Br2GeN6Pb in #6 by DFT (PBEsol) (remark: doubtful) → hole effective mass mh* harmonically averaged over directions 2.127 mₑ
AsLaS (010) in #62, film 7.9 angstroms in thickness by HSEsol → IP 4.68 eV
BBiO3 (001) in #14, film 7.9 angstroms in thickness by r2SCAN+D3(BJ) → IP 5.94 eV
Ga2Se2Te in #109, Se-site P, on 1 of 12 sublattice sites by DFT (PBEsol) → substitutional energy 1.57 eV
BaGe2YZn2 in #164 by r2SCAN meta-GGA → density of states within about 0.2 eV of the Fermi energy 0.554 states/eV per atom
CrF6La in #225 by PBEsol+U → largest atomic spin magnetic moment 2.819 Bohr magnetons
CdGeO4Sn in #26, Ge-site Bi, on 1 of 4 sublattice sites by DFT (PBEsol) → substitutional energy 0.35 eV
AlTa5W4 (110) in #123, film 6.9 angstroms in thickness by r2SCAN meta-GGA → γ_surf 2.92 J/m2
AlPt2Y in #166, neutral antisite Al on the Pt sublattice, 32 atoms per supercell by rev-vdW-DF2 → density of states within about 0.4 eV of the Fermi energy 0.476 states/eV per atom
CsRbC2 in Pnma, neutral Cs vacancy, 32-atom cell, from the pure elements by DFT (PBEsol) → defect formation enthalpy ΔHf 2.70 eV
Heusler Co2GaMn, Mn-site Lu, on 1 of 8 sublattice sites by r2SCAN meta-GGA → a-axis length 5.730 Å, ⟨dNN⟩ (dopant site, 8-fold coordination) 2.575 Å, volume change per atom 2.819 %
HfTiMoNi in P4mm by r2SCAN meta-GGA → volume per atom 15.8 A^3/atom